{"compound": "Ni at the Σ9 (114)[1-10] symmetric tilt grain boundary in bcc Mo", "system": "1.19 solute atoms per nm²", "method": "DFT (PBEsol)", "remark": "the same calculation in r2SCAN missed its lab check", "segregation energy from its most stable site in bulk Mo (negative if bound) (most stable site) [eV]": -1.45}